Computed values

When the reaction Mo(C6H6)(C6H6·H)* + H2 → MoH(C6H6)* + C6H6·H2 on amorphous SiO2 with 4.1 OH per nm², carrying the product of O-H* + Mo(C6H6)2 → O-Mo(C6H6)(C6H6·H)* (1.45 nm² cell) is calculated with optB88-vdW//r2SCAN+rVV10 (remark: not checked against measurements; a lower path may exist; one patch of a glass that a learned potential made; the precursor's own reaction is doubtful; the saddle covers only part of the step; the slab has a lower form), the reaction barrier from the adsorbed state is 1.01 eV and the saddle-point energy relative to the isolated reactants is 0.90 eV. We ran RPBE ΔSCF on r2SCAN+rVV10 geometries on an N atom (in H3N2; bonded to 2 H and N, and to Rh of the surface) of the adsorbed product of the step N2H4 → NHNH2* + H* (N2H4 dissociates at a bond to H) on bare Rh(111) (coverage 1.01 per nm²) (remark: the product may have lower forms) and found that its N 1s core-electron binding energy (CEBE) from E_F on a scale anchored to one measured line is 400.52 eV. When tetragonal PdBe12 (space group I4/mmm, tetragonal) (r2SCAN structure) is calculated with PBEsol, the (ρ₀λ)_a, constant mean free path is 25.1 ×10⁻¹⁶ Ω m², the resistivity–mean free path product for transport along c, constant-λ approximation is 15.4 ×10⁻¹⁶ Ω m² and the ρ·λ (constant-MFP model, with ρ taken as 3/Tr σ) is 20.8 ×10⁻¹⁶ Ω m². We ran B2GP-PLYP-D3(BJ)//ωB97X-D3(BJ) on the gas-phase electron-impact dissociative ionization e + Rh(OH)2 → Rh(OH)⁺ + OH + 2e (remark: not checked against measurements; a ground state's spin is unsure) and found that its thermochemical reaction threshold ΔE(0 K) is 11.69 eV. When Ge–Si bond cleavage in Ge(OH)3-SiH3 (a cluster model of SiGe) by F⁻ in aqueous solution (3 further explicit waters, etchant at 1 mol/L, associative path) is calculated with LC-ωPBE-D3(BJ)/SMD//B3LYP-D4 (remark: this method missed its lab check; ωB97M-V's barriers for Ge and SiGe are far above those from measured etch rates), the Gibbs energy of activation at 25 °C taken as the largest increase from the reactants or any preceding minimum is 160.1 kJ mol⁻¹ and the base-10 logarithm of the per-bond Eyring rate in s⁻¹ at 25 °C and an etchant concentration of 1 mol L⁻¹ is -15.3. We ran PBEsol on tetragonal (P42/nmc) HfO2 with La on 6.25% of the cation sites and compensating vacancies on 1.56% of the O sites (clamped to the polar phase's (111) plane at +1% biaxial strain, in its own lowest orientation, one quasi-random Hf30La2O63 cell) (remark: not checked against measurements; the tetragonal cell is distorted, and is tetragonal only on average) and found that its shortest axis of the pseudocubic unit cell is 5.114 angstrom, its second-longest pseudocubic lattice parameter is 5.135 angstrom and its longest pseudocubic lattice constant is 5.168 angstrom. When a Cl atom (bonded to Hf; accepting an H bond from O; Cl-Hf 2.54 Å; one of 3 alike) of intact adsorbed HfCl4 on OH-terminated amorphous InGaZnO4 (6.9 OH nm⁻²) (coverage 0.86 per nm²) is calculated with r2SCAN ΔSCF on r2SCAN+rVV10 geometries (remark: its lab check passed, but had no case like this; one small patch, and a learned potential made the glass; the surface is metastable, as it has a lower form; a bond of the surface opens), the chlorine 2p3/2 ionisation energy referred to the adsorbate-free surface's vacuum level after calibration against a single measured line is 202.77 eV. We ran CCSD(T)//ωB97X-D3(BJ) on the reaction PBr2(g) + e⁻ → PBr(g) + Br⁻(g) (remark: not checked against measurements) and found that its thermochemical reaction threshold ΔE(0 K) is -0.69 eV. We ran r2SCAN-D4/SMD//B3LYP-D4 on the aqueous cleavage of the Si-N bond of Si(NH2)3-NHSi(NH2)3 (a cluster model of silicon nitride) by acid hydrolysis with H3O⁺ (3 further explicit waters, etchant at 1 mol/L, associative path) (remark: this method missed its lab check; the change with temperature is unreliable; probably overstates the barrier, as another protonated group would leave first; another path, with a much lower barrier, may be taken instead; ωB97M-V's Si-N barriers are far below those from measured etch rates) and found that its base-10 logarithm of the per-bond Eyring rate in s⁻¹ at 80 °C and an etchant concentration of 1 mol L⁻¹ is 5.4 and its base-10 logarithm of the per-bond Eyring rate in s⁻¹ at 160 °C and an etchant concentration of 1 mol L⁻¹ is 6.9. We ran r2SCAN on a Ga atom (bonded to 4 O; 3.01 Å from the defect) at interstitial H (charge -1; as a hydroxyl; nearest metals Zn at 2.5 Å, In at 2.6 Å, In at 2.6 Å, Zn at 2.9 Å and Ga at 3.0 Å) in amorphous indium gallium zinc oxide with an atomic ratio of In:Ga:Zn = 2:2:1 (remark: such values missed their lab check; a learned potential made the glass; metals trap two of the electrons, and in HSE06 such forms are almost never as stable as charge +1; includes a lasting rearrangement of the glass) and found that its ⁷¹Ga quadrupolar coupling constant C_Q is 13.3 MHz and its quadrupolar asymmetry parameter η_Q is 0.49. We ran r2SCAN+rVV10//rev-vdW-DF2 on η2-CuAl (space group C2/m) and found that its formation enthalpy at 298 K including harmonic vibrational contributions is -0.234 eV/atom. We ran transition-state theory on r2SCAN+rVV10 on MoO2Cl2 adsorbed on a full inhibitor layer of hexamethyldisilazane (bound by SiMe3(NHSiMe3) → Si2C6H18N* + ½ H2; 1.7 per nm²), less one molecule per cell, on clean (100)-oriented TiN surface (1.78 nm² cell, gas at 10 Pa) (remark: not checked against measurements; its electronic state is in doubt; with estimated vibrations) and found that its log10(θ) at adsorption-desorption equilibrium for the intact molecule, 400 °C, reactions ignored is 0.0. We ran HSE06-D3(BJ)//r2SCAN+rVV10 on the reaction Sn* + 4 F* + 2 CH4(g) → Sn vacancy + SnF2(CH3)2(g) + 2 HF(g) at a top Sn atom (originally bonded to 6 F) on SnF4 (001) surface (1.65 nm² cell) (remark: r2SCAN+rVV10 missed its lab check on which materials etch) and found that its net reaction energy per atom removed is 4.82 eV. We ran PBEsol on r2SCAN+rVV10 geometries on a polar o-phase (Pca21) Hf0.5Zr0.5O2 (110) film with 8 layers of metal ions and vacuum on both sides (polar axis c, Hf and Zr in alternate planes, with 1 NH3 taken up on each face per 37 Å² cell) (remark: not checked against measurements; sensitive to the arrangement of H) and found that its size of the vacuum-level shift from one face to the other is 0.01 eV. We ran RPBE//rev-vdW-DF2 on *SiF3CH3 → *SiF2CH3 + *F over Ru(0001) (remark: DFT didn't follow the whole path; the reactant is unbound in this method, so this means little) and found that its activation barrier relative to the adsorbed reactant is 0.98 eV. We ran r2SCAN on the jump of one matrix silicon atom into an adjacent vacant silicon site in hexagonal Ti5Si3 (space group P6_3/mcm, hexagonal) (3.02 Å jump with fractional vector -0.22, 0, 0.5) (remark: not checked against measurements; not relaxed in its magnetic state) and found that its saddle-point energy relative to the initial state is 2.31 eV.